Calculated properties

Within HISS, a Nb₄Sn₃(101) slab (space group I4/mmm, no. 139) (10.6 Å film) is found to have a vacuum work function of 3.6 eV.

An atomically thin sheet of In₃Se₄ (space group R-3m, no. 166) (2 layers) was studied in HISS (remark: doubtful), where its vacuum work function equals 5.2 eV.

Within PBEsol, a (0001)-oriented slab of MoPt₃Pd₃ (about 9 Å thick (on the ordered crystal's own axes), with Ni for the outermost Pd) is found to have a vacuum work function of 5.3 eV.

Within LDA, a (001) film of ZrIr2Si (about 10 Å thick (on the ordered crystal's own axes)) is found to have a vacuum work function of 4.8 eV.

Within TM, the (100) surface of TiAl3N4 (space group I4/mmm) (8.2 Å film) is found to have a vacuum work function of 2.2 eV.

A (100)-oriented slab of Nb₂In₅ (about 10 Å thick, with Ga for the outermost In) was studied in mBEEF, where its vacuum work function equals 4.2 eV.

Within r2SCAN, an IrRh₄(110) slab (space group I4/m, no. 87) (8.5 Å film) is found to have a vacuum work function of 4.6 eV.

A (110)-oriented slab of Ba₅Mg₄Ga (about 9 Å thick ({110} on the underlying cubic axes)) was studied in SG4, where its vacuum work function equals 2.5 eV.

Within LDA, the (010) surface of CdAs2 (space group Pna21) (8.5 Å film) is found to have a vacuum work function of 4.9 eV.

Within r2SCAN, a Ni₃Sb(111) slab (space group Pm-3m, no. 221) (4.2 Å film) is found to have a vacuum work function of 4.6 eV.

The (110) surface of FeIr2Ni8 (space group C2/m) (10.3 Å film) was studied in vdW-DF, where its vacuum work function equals 4.6 eV.

a Fe₅O₈(100) slab (space group C2/m, no. 12) (9.5 Å film) was studied in PBEsol, where its vacuum work function equals 4.4 eV.

a Pd₃AuZn₄(110) slab (space group P4/mmm, no. 123) (4.1 Å film) was studied in vdW-DF2, where its vacuum work function equals 4.5 eV.

Within HSE06, a RbCrSe₂(11-20) slab (space group R3m, no. 160) (3.8 Å film) (remark: doubtful) is found to have a vacuum work function of 3.8 eV.

Within TASK, sulfur substituting for iodine (SI) (2-fold site) in a sheet of PdTeI₂ (12.5% S) (remark: doubtful) is found to have a vacuum work function of 6.0 eV.

A (0001)-oriented slab of Ag₃Ga₂ (about 11 Å thick) was studied in HSE06, where its vacuum work function equals 3.9 eV.